First-principles data

According to r²SCAN, a Nb contact to In$_2$AsP(001) has an interface energy per unit area of -0.765 J/m^2.
At the r2SCAN+rVV10 with HSE06 band edges level, NaCl(110)/C-type Pr$_2$O$_3$(110) (remark: 4f levels left out) shows a valence-band edge of NaCl above that of Pr$_2$O$_3$ of -1.22 eV and a conduction-band edge of NaCl above that of Pr$_2$O$_3$ of 0.421 eV.
At the r²SCAN level, the (211) surface of Ti$_3$P [#86] shows a γ$_{surf}$ of 2.21 J/m^2.
At the r2SCAN+rVV10 level, Fm-3m MgO(100) on R-3m CuCrO2(1-102) shows an interface separation energy of 1.88 J/m^2, a minimum interfacial distance of 1.98 angstrom and an interfacial dipole of -1.36 eV.
According to r2SCAN+rVV10, hexagonal NbN(10$\bar{1}$1)/TaN(10$\bar{1}$1) [P$\bar{6}$m2], lattice match 2 has an interface separation energy of 5.71 J/m^2, a minimum interfacial distance of 2.21 angstrom and a work function difference (NbN minus TaN) of -0.616 eV.
At the r2SCAN+rVV10 with HSE06 band edges level, LaFeO$_3$(100)/rhombohedral BaTiO$_3$(11$\bar{2}$0) shows a valence-band edge of LaFeO$_3$ above that of BaTiO$_3$ of 0.796 eV and a conduction-band edge of LaFeO$_3$ above that of BaTiO$_3$ of 0.787 eV.
According to r2SCAN+rVV10 with HSE06 band edges, YCuS$_2$(100)/GaAs(100) has a valence-band edge of YCuS$_2$ above that of GaAs of -1.50 eV and a conduction-band edge of YCuS$_2$ above that of GaAs of -0.159 eV.
At the r2SCAN+rVV10 with HSE06 band edges level, MoSe$_2$(0001)/ScAlN$_2$(100) [wurtzite (11-20)] shows a valence-band edge of MoSe$_2$ above that of ScAlN$_2$ of -0.689 eV and a conduction-band edge of MoSe$_2$ above that of ScAlN$_2$ of -3.50 eV.